r2SCAN gives Li₃AlB₂C₂ (No. 156) a volumetric mass density of 2.02 g/cm³, an energy relative to the most stable decomposition products of 42 meV per atom, a cohesive energy (E_coh) of 4.83 eV per atom and a DOS(EF) of 0.11 per eV per atom. r²SCAN+rVV10 gives MnVO3 (R-3) a calculated minimum direct band gap of 0.66 eV.